Si (silicon), S-vacancy complex, minimum-energy configuration at every charge state
functional: HSE06
remark: the spin is unsure; it may have changed its form; a charge isn't stable at this strain
defect level (0/-1) above E_v with -2% biaxial strain in the (001) plane, in the energetically preferred orientation: 1.089 eV
Fermi level above E_V at which the stable charge state changes between 0 and -1, for the lowest-energy defect orientation at -1% strain under uniaxial stress along [110]: 1.060 eV

the reaction CO2* → CO* + O* on Ru(10-15) precovered with 8.9 CO per nm², 1.35 nm² cell
functional: r²SCAN+rVV10//rev-vdW-DF2
remark: the same calculation in rev-vdW-DF2 missed its lab check on clean surfaces' barriers; the layer rearranges into a higher form than its reference, and a lower one may exist; the search may have missed a lower arrangement of the layer
activation energy from the adsorbed reactant: 0.80 eV
activation barrier for the back reaction starting from separately adsorbed products: 1.26 eV
change in transition-state energy from the clean surface, with both energies relative to the gas: 0.92 eV

Si(001) surface covered with Si4O5N2, Si dangling bond (backed by three Si, a centre of the Pb family) with B in place of the Si near the interface, 0.9 Å from interface 1 on the Si side
functional: HSE06
remark: one site in one model; this method missed its lab check
isotropic 11B hyperfine parameter at the most spin-polarized atom in charge state -1: 39.8 MHz

β-Ga2O3 in C2/m, Ca on Ga's site next to interstitial H, charge +1, spin 1/2, on the Ga site with 6 O at a mean 2.00 Å, about C1 symmetry, nucleus: H with 1 O at 1.00 Å, part of the defect, 4.24 Å from the atom with the most spin
functional: DD-PBE0 on HSE06 geometries
isotropic component of the ¹H hyperfine tensor: -0.02 MHz
electron–nuclear dipolar coupling A_dip of ¹H (A∥ = A_iso + 2A_dip): 0.89 MHz
atomic spin population (Voronoi partitioning): 0.000 electrons

gaseous TaH3I2
functional: ωB97X-D3(BJ)
molecular dipole moment: 1.71 D

reaction MoHCp(CO)3* → MoH(cyclo[CCHCHCHCH])(CO)3* + H* on Mo(110) precovered with 11.4 H per nm², 1.75 nm² surface supercell
functional: r²SCAN+rVV10//rev-vdW-DF2
remark: the same calculation in rev-vdW-DF2 missed its lab check on clean surfaces' barriers; the barrier may be far too high, as the path may not begin at the reactant's lowest pose; it binds differently on the clean surface
change in transition-state energy from the clean surface, with both energies relative to the gas: 1.06 eV

quartz (silicon dioxide) in P3_221, complex of Al at the Si position and Ga at the Si position, charge -1, spin 1/2, about C1 symmetry, nucleus: Al with 4 O at 1.70 to 1.82 Å, part of the defect, 1.82 Å from the atom with the most spin
functional: HSE06
remark: the isotropic part lacks core polarization
aluminum-27 A-tensor principal value closest to zero: -22.3 MHz
intermediate-magnitude principal value of the ²⁷Al hyperfine tensor: -25.9 MHz
largest-magnitude principal value of the ²⁷Al hyperfine tensor: -26.1 MHz

sapphire (aluminium oxide), Ta interstitial, total magnetic moment 2 μB for q = -1 and 1 μB for q = -2, metastable configuration at q = -1
functional: r2SCAN
remark: one charge is never the lowest (negative U); such values missed their lab check
full width at half maximum of the emission band at 0 K for hole capture at charge -2: 0.64 eV

SiHF3 adsorbed on Co/Si-terminated CoSi2(110)
functional: rev-vdW-DF2
zero-point energy change on adsorption (ΔZPE): 0.02 eV
net atoms-in-molecules (AIM) charge of the adsorbate: -0.05 e
adsorbate-induced work function change, one adsorbate per 1.21 nm²: 0.14 eV
highest-frequency harmonic mode of the adsorbate: 2290 cm⁻¹

homogeneous gas reaction in which Ru(CO)3 oxidatively adds HF to afford RuHF(CO)3
functional: PW6B95-D3(BJ)//ωB97X-D3(BJ)
remark: the same calculation in ωB97M-V missed its lab check on activation energies
H(TS) − H(separated reactants) at 298 K on the singlet (S = 0) surface: -9.7 kJ/mol

reaction Ir(C2H4)2(acac)(g) + 13/2 H2(g) → Ir(s) + 2 CO(g) + 7 CH4(g), acac: acetylacetonate
functional: RPBE//rev-vdW-DF2
remark: this method missed its lab check, putting depositions too far uphill
ΔE_rxn (electronic): -6.24 eV
reaction Gibbs energy at 200 °C with all gaseous species at partial pressures of 1 bar: -7.12 eV
reaction Gibbs energy at 300 °C with all gaseous species at partial pressures of 1 bar: -7.44 eV
reaction Gibbs energy at 400 °C with all gaseous species at partial pressures of 1 bar: -7.74 eV

unfunctionalized MgO(100), ordered monolayer of the amine C12H27N (R-NH2 → RNH2*, R = dodecyl), 4.55 × 10¹⁴ molecules/cm², 2 per cell
functional: rev-vdW-DF2
remark: this kind of calculation missed its lab check; such changes were mostly too negative
ΔΦ (vacuum level shift, no band bending): -1.49 eV

wurtzite GaN in P63mc, interstitial Mo, charge +1, spin 1/2, about C3v symmetry, nucleus: Ga with 4 N at 1.82 to 2.20 Å and 1 Mo at 2.30 Å, 2.3 Å from the atom with the most spin, mean of 3 alike
functional: r²SCAN on HSE06 geometries
⁶⁹Ga nuclear quadrupole coupling eQV_zz/h: -80.4 MHz
atomic spin population (Voronoi partitioning): 0.002 electrons

a shorted capacitor of wurtzite Al0.67Sc0.33N (0001) between Pt(111) electrodes, 8 cation planes thick, ordered alloy with zigzag chains of the rarer cation, fcc Pt strained to fit the film, single domain, with In in place of all the outermost cations at its top interface, polarized toward the top interface
functional: RPBE on r²SCAN+rVV10 geometries
remark: not checked against measurements; a band edge is near the Fermi level in r2SCAN+rVV10, so carriers may spill into the film
n-type Schottky barrier shift at the top interface with respect to the stoichiometric case: 1.03 eV

reaction HI* → H* + I* on Al/Cu-terminated θ-CuAl2(101)
functional: RPBE//rev-vdW-DF2
remark: not checked against measurements
reaction energy at infinite separation of the adsorbed species: -1.61 eV

Ge–Si bond oxidation by aqueous H2O2/HF in the GeH(OH)2-SiH3 cluster model of SiGe, stepwise oxidation mechanism, with 3 additional explicit waters, etchant as a preformed complex at 1 M
functional: r²SCAN-D4/SMD//B3LYP-D4
remark: this method missed its lab check
Gibbs energy of the fourth intermediate relative to the separated reactants (with the bond broken and nothing in its place, 25 °C): 10.6 kJ/mol
Gibbs energy of the fifth transition state relative to the separated reactants (Ge-O forms, O-O breaks and 3 H transfers, 25 °C): 30.2 kJ/mol
G_rel of the product complex (25 °C, reference: infinitely separated reactants): -441.6 kJ/mol

wet-etch step in which water, helped by H3PO4, breaks the Si-Si bond of SiH2-Si on an edge of a ten-atom silicon cluster terminated by H (cluster model of the (100) Si face), 3 extra explicit H2O, [etchant] = 1 M, direct route, no adduct
functional: LC-ωPBE-D3(BJ)/SMD//B3LYP-D4
remark: this method missed its lab check; the change with temperature is unreliable
log₁₀(k_TST/s⁻¹) per bond (80 °C, [etchant] = 1 M): -9.5
log₁₀(k_TST/s⁻¹) per bond (160 °C, [etchant] = 1 M): -7.4

Ta impurity at the (111) Σ7 twist grain boundary in fcc Cu, substitutional solute on the Cu site, 0.86 atoms nm⁻²
functional: r2SCAN
remark: the solute changed the boundary's structure
shortest Ta-Cu contact: 2.52 Å
net atomic charge of the Ta solute from Bader analysis: 1.17 e
GB expansion along the plane normal, referenced to the clean GB: 0.03 Å

Si3N4 on polar Al0.25Ga0.75N surfaces, Si atom (bonded to 3 N at 1.75 to 1.85 Å and 2 Si at 2.28 to 2.48 Å; 1.3 Å from the defect's centre; 4.7 Å into the amorphous Si3N4 from the interface at the N face (000-1) of Al0.25Ga0.75N) at an N vacancy (charge -1; 5.3 Å into the amorphous Si3N4 from the interface at the N face (000-1) of Al0.25Ga0.75N) in a stack
functional: PBEsol ΔSCF on HSE06 geometries
remark: atoms' shifts narrowly missed their lab check; one small model of the interface; the frozen core made Si's shifts 12% too large in test molecules
ΔBE (Si 2p, same atom, with defect minus without): -1.54 eV
Si 2p initial-state shift referenced to the same atom without the defect: -1.11 eV
final-state contribution to the Si 2p core-level shift relative to the same atom without the defect: -0.43 eV

rutile stannic oxide in P4_2/mnm, Sc at the Sn position, overall spin moment 1 μB when the defect charge is 0, 0 μB when it is -1
functional: HISS
remark: such values missed their lab check
energy released on relaxing charge state 0 from the equilibrium geometry of charge state -1 to its own: 1.34 eV
electron–phonon coupling strength (Huang–Rhys factor) in charge state 0, from the geometry of charge state -1: 40
effective phonon energy ħΩ in charge state 0, along the 0/-1 configuration coordinate: 29 meV
energy released on relaxing charge state -1 from the equilibrium geometry of charge state 0 to its own: 1.46 eV
electron–phonon coupling strength (Huang–Rhys factor) in charge state -1, from the geometry of charge state 0: 40
effective phonon energy ħΩ in charge state -1, along the 0/-1 configuration coordinate: 32 meV

amorphous InGaZnO_x (In/Ga/Zn molar ratio 10/1/1), In atom (bonded to 5 O; 3.65 Å from the defect) at an O vacancy (charge 0; the missing O was bonded to 2 In, 1 Ga and 1 Zn; nearest metals In at 1.4 Å, Ga at 1.7 Å, In at 2.5 Å, Zn at 2.6 Å and In at 3.5 Å)
functional: LAK on r²SCAN geometries
remark: such values missed their lab check, which had only other elements; a learned potential made the glass
¹¹⁵In C_Q: 189 MHz

SiC (silicon carbide) in P6_3mc, recoil event initiated on the carbon sublattice, 4H polytype, PKA on one of the inequivalent sites, coordinated by 4 Si, 192-atom supercell at 0 K, recoil direction about 3° from [000-1] and 3° from the direction to a bonded neighbor, impact parameter 0.1 Å with the Si atom 1.9 Å ahead
functional: r²SCAN molecular dynamics
remark: not checked against measurements; run without spin, though a magnetic state lies lower
stored energy of the relaxed damage for a recoil energy of 97.2 eV: 17.92 eV

amorphous InGaZnO_x (In/Ga/Zn molar ratio 1/1/4), Ga atom (with a share of the trapped electrons; neighbours O at 1.91, 1.91 and 1.93 Å; nearest metal Zn at 2.56 Å; 1.54 Å from the defect) at an O vacancy (charge 0; the missing O was bonded to 1 Ga and 2 Zn; nearest metals Ga at 1.5 Å, Zn at 1.7 Å, Zn at 2.2 Å, Zn at 3.1 Å and Zn at 3.2 Å)
functional: LAK on r²SCAN geometries
remark: such values missed their lab check; a learned potential made the glass
⁷¹Ga quadrupole coupling constant (C_Q): -19.2 MHz
electric field gradient asymmetry parameter: 0.44

wet-etch reaction in which aqueous F⁻ breaks the Si-Si bond of silicon modeled as a SiF3-SiH2SiH3 cluster, 3 additional explicit water molecules, 1 M etchant, associative mechanism
functional: ωB97M-V/SMD//B3LYP-D4
remark: this method missed its lab check; the change with temperature is unreliable
overall free-energy barrier ΔG‡ (80 °C, largest climb from the reactants or any earlier minimum): 70.5 kJ/mol
log₁₀(k_TST/s⁻¹) per bond (80 °C, [etchant] = 1 M): 2.4

regular Ga-O bond near the interface of SiO2 on the polar faces of GaN, 0.0 Å into the GaN from interface 1, the Ga face, (0001), of GaN against SiO2, total charge 0, reaction: Ga-O + H2 → Ga-H + H-O
functional: HISS
remark: one path at one site in one model; an end point may not be fully relaxed; not checked against measurements
initial-state energy relative to the isolated neutral site and gas-phase H2: 0.02 eV
transition-state energy relative to the isolated neutral site and gas-phase H2: 0.09 eV
energy of the reaction-path end point relative to the neutral site and H2 at infinite separation: -0.98 eV

amorphous In-Ga oxide (In:Ga = 1:1), O atom (bonded to 4 In; 3.23 Å from the defect) at an O vacancy with one H 2.1 Å away (charge -1; as H on metal; the missing O was bonded to 2 In and 1 Ga; the metals nearest to the vacant site are Ga at 1.6 Å, In at 2.0 Å, In at 2.2 Å, In at 3.7 Å and Ga at 3.7 Å)
functional: LAK on r²SCAN geometries
remark: such values missed their lab check; a learned potential made the glass; it may ionize in a larger cell; metals trap two of the electrons, and in HSE06 such forms are almost never as stable as charge +1
C_Q(¹⁷O): -1.61 MHz

Si30B8O72 model of borosilicate glass with four B for every 15 Si, one N2 molecule, at one cell's bottleneck, in a ring of 8 Si, 2 B and 10 O atoms, centred 1.86 Å from the nearest atom of the undisturbed glass, closest contact N to O 2.54 Å, at the transition state
functional: r²SCAN+rVV10
remark: the glass is a bond-switching model
sum of the net Bader charges of the molecule's atoms: -0.02 e
bond length of the molecule: 1.111 Å
largest atomic displacement u_max (glass atoms only): 0.72 Å
glass-network distortion energy ΔE_dist: 0.58 eV

bare Ta(110), ordered monolayer of the phosphonic acid C11H25O4P (R-PO(OH)2 → RPO3H* + ½ H2, R = 11-hydroxyundecyl), 5.21 molecules per nm², 2 per cell
functional: optB88-vdW on rev-vdW-DF2 geometries
remark: not checked against measurements
grafting energy per molecule from the vapour onto the ungrafted surface (favourable when negative): -4.33 eV

β-PbF2(111) slab, ligand transfer F* + SiCl2(CH3)2 → Cl* + SiFCl(CH3)2, which hands Cl to a top Pb atom (originally bonded to 7 F), surface unit cell of 1.35 nm²
functional: r²SCAN+rVV10
remark: not checked against measurements
reactant adsorption energy before reaction (negative means binding): -0.71 eV

amorphous InGaZnO_x (In/Ga/Zn molar ratio 2/3/1), In atom (bonded to 6 O; to 4 O without the defect; 2.61 Å from the defect) at interstitial H (charge +1; as a hydroxyl; nearest metals Ga at 2.5 Å, In at 2.6 Å, Zn at 2.7 Å, In at 2.8 Å and Ga at 2.8 Å)
functional: LAK on r²SCAN geometries
remark: such values missed their lab check, which had only other elements; a learned potential made the glass
¹¹⁵In C_Q: -263 MHz

splitting of Ir(CO)* into Ir* and CO* on Si-terminated IrSi(011), indexed with b < a < c, precovered by 15.3 Si per square nanometre, 1.57 nm² surface supercell
functional: harmonic transition-state theory on RPBE//rev-vdW-DF2
remark: the surface itself rearranges; the layer rearranges into a lower form than its reference; an adsorbed state may be short-lived; the barrier may be far too high, as the path may not begin at the reactant's lowest pose; the layer is metastable; only an estimate, as no saddle converged
log10(k_1/s⁻¹), forward step, T = 200 °C: 2.8
log10(k_1/s⁻¹), forward step, T = 300 °C: 4.4
log10(k_1/s⁻¹), forward step, T = 400 °C: 5.5

perovskite BaTiO3 with 2 Nd substituting for Ba and 1 Ba vacancy per 8 formula units, zero-stress geometry in P4mm, lowest-energy atomic arrangement found, axes chosen so that a_pc ≤ b_pc ≤ c_pc
functional: PBEsol
remark: not checked against measurements
lattice parameter along the a axis: 3.910 Å
unit cell parameter b: 3.910 Å
unit-cell dimension c: 3.998 Å
V_f.u.: 61.11 Å³
mean bridging-anion bond angle between neighbouring octahedra: 169.4 °